DFT results

## AgHgCdInS4 in I-4, (101) slab
r2SCAN+rVV10 results
remark: may be polar
E_surf: 0.6 J m-2

## Ta2VMn3 in P-3m1, (11-20) surface, no spin
r²SCAN results
E_surf: 3.3 J m-2

## cadmium antimonide (CdSb2) in I4_122, (100) slab
r2SCAN+rVV10 results
E_surf: 0.5 J m-2

## scandium hafnium carbide (ScHf3C4) in Pm-3m, (100) slab
r²SCAN results
E_surf: 1.8 J m-2

## calcium metatantalate in Pbcn, (211) slab
r²SCAN results
E_surf: 1.1 J m-2

## bismuth gallium oxide (BiGaO3) in R3c, (10-14) slab
r²SCAN results
E_surf: 1.0 J m-2

## Mg2Be8Se7S3 in P-4m2, (101) surface
r2SCAN+rVV10 results
E_surf: 0.8 J m-2

## YGe2Si6O in R-3m, (10-11) surface
r²SCAN results
remark: perhaps lowered by a distortion
E_surf: 1.6 J m-2